compound	symmetry	system	method	result
NiGeO3	R-3, no. 148	-	HSE	energy of formation -1.64 eV/atom
Ti5MoCo4	P4/mmm, no. 123	neutral Ti monovacancy (site 2 of 3), 40-atom supercell	DFT-LDA	density of states within about 0.4 eV of the Fermi level 1.038 states/eV per atom
Nb6Ru7	R-3m, no. 166	(10-11) facet, thickness t = 8.7 Å	SevenNet-l3i5 (machine-learned potential)	surface energy 2.15 J/m2
SrNi2Si2	I4/mmm, no. 139	(101) facet, thickness t = 7.5 Å	HSE	theoretical band gap 0.00 eV